DFT results

We ran LC-ωPBE-D3(BJ)/SMD//B3LYP-D4 on H₃O⁺-mediated Sc–O bond hydrolysis in ScF₂(H₂O)–OSc(OH)₂(H₂O) (Sc₂O₃ cluster model) in aqueous solution (3 further explicit waters, etchant at 1 mol/L, hydrolysis) (remark: this method missed its lab check; includes the metal's uptake of water; the metal may hold too few waters; forms with a further bridge, which can be much lower, were left out) and found that its Gibbs energy of the reactant complex relative to the separated reactants (25 °C) is -95.2 kJ/mol, its Gibbs energy of the transition state relative to the separated reactants (Sc-O breaks, 25 °C) is -43.5 kJ/mol and its Gibbs energy of the product complex relative to the separated reactants (25 °C) is -86.5 kJ/mol.

When the aqueous cleavage of the Si-H bond of Si-H on the dimer of a nine-atom cage cut from Si(100) and capped with H (a cluster model of silicon) by HF2⁻ (3 further explicit waters, etchant at 1 mol/L, associative path) is calculated with LC-ωPBE-D3(BJ)/SMD//B3LYP-D4 (remark: this method missed its lab check), the Gibbs energy of the reactant complex relative to the separated reactants (25 °C) is 30.5 kJ/mol, the Gibbs energy of the first transition state relative to the separated reactants (Si-F forms, 25 °C) is 96.3 kJ/mol, the Gibbs energy of the intermediate relative to the separated reactants (adduct, 25 °C) is 72.7 kJ/mol, the Gibbs energy of the second transition state relative to the separated reactants (Si-H breaks and H transfer, 25 °C) is 122.3 kJ/mol and the Gibbs energy of the product complex relative to the separated reactants (25 °C) is -4.3 kJ/mol.

We ran ωB97M-V/C-PCM//B3LYP-D4 on the aqueous cleavage of the Hf-O bond of HfF3-OSi(OH)3 (a cluster model of a silicate of Hf) by water (3 further explicit waters, in pure water, hydrolysis) (remark: this method missed its lab check; includes the metal's uptake of water; the metal may hold too few waters; forms with a further bridge, which can be much lower, were left out) and found that its Gibbs energy of the reactant complex relative to the separated reactants (25 °C) is -129.3 kJ/mol and its Gibbs energy of the product complex relative to the separated reactants (25 °C) is -91.3 kJ/mol.

We ran PBE0-D3(BJ)/SMD//B3LYP-D4 on the aqueous cleavage of the Si-N bond of Si(OPO(OH)2)(OH)2-NHSiH3 (a cluster model of nitride in phosphoric acid) by water (3 further explicit waters, in pure water, associative path) (remark: this method missed its lab check) and found that its Gibbs energy of the reactant complex relative to the separated reactants (25 °C) is -34.1 kJ/mol, its Gibbs energy of the first transition state relative to the separated reactants (Si-O forms, 25 °C) is 6.2 kJ/mol, its Gibbs energy of the first intermediate relative to the separated reactants (adduct, 25 °C) is -1.2 kJ/mol, its Gibbs energy of the second intermediate relative to the separated reactants (adduct, 25 °C) is -31.4 kJ/mol, its Gibbs energy of the third transition state relative to the separated reactants (Si-N breaks, 25 °C) is -12.4 kJ/mol and its Gibbs energy of the product complex relative to the separated reactants (25 °C) is -69.8 kJ/mol.

We ran r2SCAN-D4/SMD//B3LYP-D4 on the breaking of the Si-O bond in a cluster model of SiO₂, Si(OSiH₃)₂F-OSiH₃, on reaction with F⁻ in the aqueous phase (3 further explicit waters, etchant at 1 mol/L, associative path) (remark: this method missed its lab check) and found that its Gibbs energy of the reactant complex relative to the separated reactants (25 °C) is 19.3 kJ/mol, its Gibbs energy of the first transition state relative to the separated reactants (Si-F forms, 25 °C) is 29.7 kJ/mol, its Gibbs energy of the first intermediate relative to the separated reactants (adduct, 25 °C) is 1.7 kJ/mol, its Gibbs energy of the second transition state relative to the separated reactants (Si-O forms, 25 °C) is 33.5 kJ/mol, its Gibbs energy of the second intermediate relative to the separated reactants (adduct, 25 °C) is 31.7 kJ/mol and its Gibbs energy of the third transition state relative to the separated reactants (3 H transfers, 25 °C) is 59.1 kJ/mol.

When the aqueous oxidation of the Si-C bond of Si(OH)3-CH2SiH3 (a cluster model of SiC or SiCO) by H2O2 (3 further explicit waters, etchant at 1 mol/L, multistep oxidation) is calculated with LC-ωPBE-D3(BJ)/SMD//B3LYP-D4 (remark: this method missed its lab check), the Gibbs energy of the reactant complex relative to the separated reactants (25 °C) is 19.8 kJ/mol, the Gibbs energy of the intermediate relative to the separated reactants (adduct, 25 °C) is 103.0 kJ/mol, the Gibbs energy of the second transition state relative to the separated reactants (C-O forms, Si-C breaks, O-O breaks and H transfer, 25 °C) is 184.9 kJ/mol and the Gibbs energy of the product complex relative to the separated reactants (25 °C) is -292.7 kJ/mol.

When splitting of Si(CH₃)(OH)₂–OSiH₃ (a cluster mimicking low-k organosilica) at the Si–O bond by HF under aqueous conditions (3 further explicit waters, etchant at 1 mol/L, associative path) is calculated with ωB97M-V/C-PCM//B3LYP-D4 (remark: this method missed its lab check), the Gibbs energy of the reactant complex relative to the separated reactants (25 °C) is 22.6 kJ/mol, the Gibbs energy of the first transition state relative to the separated reactants (Si-F forms and H transfer, 25 °C) is 76.5 kJ/mol, the Gibbs energy of the first intermediate relative to the separated reactants (adduct, 25 °C) is 69.9 kJ/mol, the Gibbs energy of the second intermediate relative to the separated reactants (adduct, 25 °C) is 43.6 kJ/mol and the Gibbs energy of the product complex relative to the separated reactants (25 °C) is 7.9 kJ/mol.

We ran ωB97M-V/C-PCM//B3LYP-D4 on Ge–Si bond cleavage in Ge(SiH₃)F₂-SiH₃ (a cluster model of SiGe) by HF in aqueous solution (3 further explicit waters, etchant at 1 mol/L, direct path with no adduct) (remark: this method missed its lab check) and found that its Gibbs energy of the reactant complex relative to the separated reactants (25 °C) is 16.5 kJ/mol, its Gibbs energy of the transition state relative to the separated reactants (Ge-F forms, Ge-Si breaks and 3 H transfers, 25 °C) is 168.4 kJ/mol and its Gibbs energy of the product complex relative to the separated reactants (25 °C) is -9.4 kJ/mol.

When the aqueous reaction Si(OH)₃-OH + HCl (Si-O bond cleavage) (3 further explicit waters, etchant at 1 mol/L, its parts already together, associative path) is calculated with r2SCAN-D4/SMD//B3LYP-D4 (remark: this method missed its lab check), the Gibbs energy of the reactant complex relative to the separated reactants (25 °C) is 9.8 kJ/mol, the Gibbs energy of the first transition state relative to the separated reactants (Si-Cl forms and 2 H transfers, 25 °C) is 57.4 kJ/mol, the Gibbs energy of the intermediate relative to the separated reactants (adduct, 25 °C) is 57.1 kJ/mol, the Gibbs energy of the second transition state relative to the separated reactants (Si-O breaks, 25 °C) is 80.1 kJ/mol and the Gibbs energy of the product complex relative to the separated reactants (25 °C) is 43.5 kJ/mol.

We ran ωB97M-V/C-PCM//B3LYP-D4 on the reaction of SiH₃-NHSiH₃ (H-rich nitride or polysilazane model cluster) with OH⁻ in water to break the Si–N bond (3 further explicit waters, etchant at 1 mol/L, associative path) (remark: this method missed its lab check) and found that its Gibbs energy of the reactant complex relative to the separated reactants (25 °C) is 33.9 kJ/mol, its Gibbs energy of the first transition state relative to the separated reactants (Si-O forms, 25 °C) is 39.8 kJ/mol, its Gibbs energy of the intermediate relative to the separated reactants (adduct, 25 °C) is 14.9 kJ/mol, its Gibbs energy of the second transition state relative to the separated reactants (Si-N breaks and H transfer, 25 °C) is 42.3 kJ/mol and its Gibbs energy of the product complex relative to the separated reactants (25 °C) is -32.6 kJ/mol.

We ran ωB97M-V/SMD//B3LYP-D4 on the aqueous cleavage of the Ti-O bond of Ti(OH)3-OTi(OH)3 (a cluster model of TiO2) by OH⁻ (3 further explicit waters, etchant at 1 mol/L, hydrolysis) (remark: this method missed its lab check; includes the metal's uptake of water; the metal may hold too few waters; forms with a further bridge, which can be much lower, were left out) and found that its Gibbs energy of the reactant complex relative to the separated reactants (25 °C) is -40.9 kJ/mol, its Gibbs energy of the transition state relative to the separated reactants (Ti-O breaks, 25 °C) is -4.7 kJ/mol and its Gibbs energy of the product complex relative to the separated reactants (25 °C) is -17.7 kJ/mol.

We ran LC-ωPBE-D3(BJ)/SMD//B3LYP-D4 on the aqueous cleavage of the Si-N bond of Si(NH2)3-N(SiH3)2 (a cluster model of silicon nitride) by water (3 further explicit waters, in pure water, associative path) (remark: this method missed its lab check) and found that its Gibbs energy of the reactant complex relative to the separated reactants (25 °C) is 9.7 kJ/mol, its Gibbs energy of the first transition state relative to the separated reactants (Si-O forms, 25 °C) is 80.1 kJ/mol, its Gibbs energy of the first intermediate relative to the separated reactants (adduct, 25 °C) is -3.8 kJ/mol, its Gibbs energy of the second intermediate relative to the separated reactants (adduct, 25 °C) is 49.9 kJ/mol, its Gibbs energy of the third transition state relative to the separated reactants (Si-N breaks, 25 °C) is 62.4 kJ/mol and its Gibbs energy of the product complex relative to the separated reactants (25 °C) is -47.0 kJ/mol.